Calculated properties

alpha-Si3N4 (P31c), Fe on Si's site, on the 6c site with 4 N neighbours at a mean 1.74 Å; DFT-r2SCAN; m_loc(Fe), q = -1, PAW-sphere projection 3.91 μB; m_loc(Fe), q = -2, PAW-sphere projection 3.43 μB
magnesium aluminate spinel, iron atom occupying a magnesium lattice site (Fe_Mg); DFT-r2SCAN; m_loc(Fe), q = 0, PAW-sphere projection 3.57 μB; m_loc(Fe), q = -1, PAW-sphere projection 2.68 μB
monoclinic zirconia (P2_1/c), iron atom occupying a zirconium lattice site (Fe_Zr); DFT-r2SCAN; m_loc(Fe), q = +1, PAW-sphere projection 2.59 μB; m_loc(Fe), q = 0, PAW-sphere projection 3.40 μB; m_loc(Fe), q = -1, PAW-sphere projection 4.11 μB; m_loc(Fe), q = -2, PAW-sphere projection 3.65 μB
wurtzite InN (P63mc), Fe on In's site; DFT-r2SCAN; m_loc(Fe), q = +1, PAW-sphere projection 3.55 μB; m_loc(Fe), q = 0, PAW-sphere projection 3.87 μB